Computed values

Task: estimate the a collision-limit estimate on ωB97M-V//PBE0-D3(BJ) result for the gas-phase reaction Ti(nBu)Cl3 → TiCl3 + nBu (remark: not checked against measurements; unsure, as CCSD(T) disagrees).
Answer: log10 of an upper bound on the high-pressure rate constant in s⁻¹ (200 °C) -2.0, log10 of an upper bound on the high-pressure rate constant in s⁻¹ (300 °C) 1.8 and log10 of an upper bound on the high-pressure rate constant in s⁻¹ (400 °C) 4.4

Task: estimate the a collision-limit estimate on r2SCAN-D4//PBE0-D3(BJ) result for the gas-phase reaction SbMe2(NH2) → SbMe2 + NH2 (remark: not checked against measurements).
Answer: log10 of an upper bound on the high-pressure rate constant in s⁻¹ (200 °C) -10.7, log10 of an upper bound on the high-pressure rate constant in s⁻¹ (300 °C) -5.8 and log10 of an upper bound on the high-pressure rate constant in s⁻¹ (400 °C) -2.4